First-principles data

We ran r²SCAN on Ge1 Nb1 Rh1 [Pnma] and found that its energy of formation is -0.67 eV/atom. We ran GGA-PBE on B4 Mo1 U1 [P6/mmm] and found that its energy of formation is -0.54 eV/atom.